Simulation summary

crystal; case; functional; remark; substrate work function before coating [eV]
clean Ta(110); ordered monolayer of the carboxylic acid C7H5F9O2 (R-COOH → RCOO* + ½ H2, R = 1H,1H,2H,2H-perfluorohexyl), molecular coverage 3.72 nm⁻², 2 per periodic cell; optB88-vdW on rev-vdW-DF2 geometries; "not checked against measurements; noisy by about 0.05 eV"; 4.99
clean Al(111); ordered monolayer of the carboxylic acid C7HF5O2 (R-COOH → RCOO* + ½ H2, R = pentafluorophenyl), molecular coverage 3.63 nm⁻², 2 per periodic cell; optB88-vdW on rev-vdW-DF2 geometries; "not checked against measurements; noisy by about 0.05 eV"; 4.21
bare Pd(111); ordered monolayer of the carboxylic acid C9H18O2 (R-COOH → RCOO* + ½ H2, R = octyl), 3.81 molecules per nm², 1 per cell; optB88-vdW on rev-vdW-DF2 geometries; "not checked against measurements; r2SCAN+rVV10's magnetism here may be an artefact; noisy by about 0.05 eV"; 5.59
bare Rh(111); ordered monolayer of the sulfonic acid C6H6O3S (R-SO3H → RSO3* + ½ H2, R = phenyl), 4.6 molecules per nm², 2 per cell; optB88-vdW on rev-vdW-DF2 geometries; "not checked against measurements; noisy by about 0.05 eV"; 5.47
clean θ-TaN(0001) slab terminated in Ta; ordered monolayer of the thiol C4H10S (R-SH → RS* + ½ H2, R = butyl), molecular coverage 5.38 nm⁻², 2 per periodic cell; rev-vdW-DF2; not checked against measurements; 5.28
bare Nb(110); ordered monolayer of the carboxylic acid C13H26O2 (R-COOH → RCOO* + ½ H2, R = dodecyl), 5.21 molecules per nm², 2 per cell; optB88-vdW on rev-vdW-DF2 geometries; "not checked against measurements; noisy by about 0.05 eV"; 4.70
bare Ir(111); ordered monolayer of the alkyne C8H6 (R-C≡CH → RCC* + ½ H2, R = phenyl), 3.93 molecules per nm², 2 per cell; r2SCAN+rVV10 on rev-vdW-DF2 geometries; not checked against measurements; 5.64
pristine RuO2(110); ordered monolayer of the thiol C6H6S (R-SH → RS* + H*, R = phenyl, H* on a surface anion), molecular coverage 5.1 nm⁻², 2 per periodic cell; rev-vdW-DF2; "not checked against measurements; r2SCAN+rVV10's magnetism here may be an artefact"; 5.68